{"formula": "NaK4At5", "sg": "R-3m, #166", "case": "(11-20)-oriented surface, 5.0 Å thick layer", "xc": "PBEsol", "surface energy [J/m²]": 0.15}
{"formula": "Cu4Au", "sg": "I4/m, #87", "case": "(110)-oriented surface, 16.5 Å thick layer", "xc": "HISS", "remark": "doubtful: it includes the strain energy of another functional's geometry", "surface energy [J/m²]": 1.42, "lab value": "Cu0.8Au0.2 (alloy): mean surface energy = 1.16 J/m² (1123 K)"}
{"formula": "SnGa8", "sg": "I4/mmm, #139", "case": "(110)-oriented surface, 18.4 Å thick layer", "xc": "SevenNet-0 (machine-learned potential)", "surface energy [J/m²]": 0.33}
{"formula": "Mg2Pb3S3Se2", "sg": "R-3m", "case": "(11-20) surface, 8.0 Å film", "xc": "AM05", "remark": "doubtful: it includes the strain energy of another functional's geometry", "surface energy [J/m²]": 0.43}
{"formula": "SnHgAg2S3Te", "sg": "Cm, #8", "case": "(010)-oriented surface, 12.3 Å thick layer", "xc": "r2SCAN", "surface energy [J/m²]": 0.29}
{"formula": "GaIn5Sb6", "sg": "C2, #5", "case": "(100)-oriented surface, 6.8 Å thick layer", "xc": "PBEsol+D3(BJ)", "remark": "doubtful: it includes the strain energy of another functional's geometry", "surface energy [J/m²]": 0.72}
{"formula": "PbBa2", "sg": "Pnma, #62", "case": "(001)-oriented surface, 10.6 Å thick layer", "xc": "PBEsol", "surface energy [J/m²]": 0.59}
{"formula": "In3Rh2", "sg": "P-3m1, #164", "case": "(0001)-oriented surface, 16.4 Å thick layer", "xc": "LDA", "remark": "doubtful: it includes the strain energy of another functional's geometry", "surface energy [J/m²]": 1.13}
{"formula": "AuTa8", "sg": "I4/mmm, #139", "case": "(001)-oriented surface, 3.4 Å thick layer", "xc": "EAM (force field)", "surface energy [J/m²]": 2.26}
{"formula": "La2C2O", "sg": "C2/c, #15", "case": "(010)-oriented surface, 6.4 Å thick layer", "xc": "r2SCAN", "surface energy [J/m²]": 0.87}
{"formula": "Cu2PtFe", "sg": "P4mm, #99", "case": "(110)-oriented surface, 7.6 Å thick layer", "xc": "PBEsol", "surface energy [J/m²]": 2.14}
{"formula": "AuCoHf2", "sg": "P21/m, #11", "case": "(010)-oriented surface, 4.2 Å thick layer", "xc": "rMS-RPBEl", "remark": "doubtful: it includes the strain energy of another functional's geometry", "surface energy [J/m²]": 1.83}